{"compound": "Sn2CGe", "space_group": "R3m", "method": "r²SCAN", "mass density [g/cm^3]": 6.064, "mean nearest-neighbor separation [angstrom]": 2.344, "a [angstrom]": 3.942, "cell length c [angstrom]": 39.33, "average distance from the Sn site to the atoms in its nearest-neighbour shell [angstrom]": 2.396}